DFT results

At the HSE06 level, O on N's site in InGa2N3 (Cmc21) (site 4a at 0 0.19 0.59) shows a donor level (+/0) above E$_v$ of 2.15 eV and a donor level (+/0) below E$_c$ of 0.02 eV.
According to r2SCAN+rVV10 with HSE06 band edges, the H interstitial (H$_{i}$) in rhombohedral CdInPSe (#160) has a donor level (+/0) above E$_v$ of 1.35 eV and a donor level (+/0) below E$_c$ of 0.01 eV.